Simulation summary

Crystal  Space group  Functional  Result
InFe$_{11}$O$_{16}$  No. 63  r2SCAN+U  avg. Bader charge (Fe) 1.73 e; avg. Bader charge (In) 1.90 e; avg. Bader charge (O) -1.31 e
Au$_{2}$SrSi$_{2}$  No. 139  r2SCAN  avg. Bader charge (Sr) 1.44 e; avg. Bader charge (Au) -1.23 e; avg. Bader charge (Si) 0.51 e
GaPdHf$_{4}$  No. 97  r2SCAN  avg. Bader charge (Hf) 0.79 e; avg. Bader charge (Pd) -1.75 e; avg. Bader charge (Ga) -1.41 e
Ga$_{4}$PdRh$_{3}$Ca$_{2}$  No. 115  r2SCAN  avg. Bader charge (Ca) 1.44 e; avg. Bader charge (Rh) -1.06 e; avg. Bader charge (Pd) -0.72 e; avg. Bader charge (Ga) 0.25 e
Rh$_{6}$Cr$_{5}$Ge  No. 71  r2SCAN  avg. Bader charge (Cr) 0.85 e; avg. Bader charge (Rh) -0.76 e; avg. Bader charge (Ge) 0.31 e
In$_{4}$Ag$_{4}$Ba$_{3}$  No. 71  r2SCAN  avg. Bader charge (Ba) 1.26 e; avg. Bader charge (Ag) -0.73 e; avg. Bader charge (In) -0.21 e
Ti5MnGa2  I4/mmm  r2SCAN  avg. Bader charge (Ti) 0.82 e; avg. Bader charge (Mn) -1.64 e; avg. Bader charge (Ga) -1.23 e
Re$_{3}$AmO$_{12}$  No. 176  r2SCAN  avg. Bader charge (Am) 2.35 e; avg. Bader charge (Re) 2.96 e; avg. Bader charge (O) -0.94 e